single W adatom at a close-packed step of Pd(100); DFT-PBEsol (remark: the same calculation in r2SCAN+rVV10 missed its lab check on barriers; the adatom is metastable, as it's lower once it enters or rearranges the surface); hopping barrier along the step's foot 1.161 eV
a single W adatom at an A step (with a square microfacet) of Zn(0001); RPBE (remark: the same calculation in r2SCAN+rVV10 missed its lab check on barriers; the adatom is metastable, as it's lower once it enters or rearranges the surface; the adatom is partly embedded, or the surface buckles under it; probably depends on the cell's size); hopping barrier along the step's foot 1.161 eV